Compound & System & Functional & Remark & Result \\
\hline
low quartz (SiO2) & S_O–S_O center, charge 0, atom: S with 2 Si at 2.08 to 2.09 Å, part of the defect & HSE06 ΔSCF on r2SCAN geometries & such values missed their lab check, which had only other elements & S 2p core-level shift with respect to S_O in the 0 charge state 0.01 eV \\
gas-phase dissociative ionization e⁻ + MoF5(NHtBu) → MoF4(NHtBu)⁺ + F + 2 e⁻ & - & ωB97M-V//ωB97X-D3(BJ) & not checked against measurements & thermochemical threshold E_th(0 K) 11.91 eV \\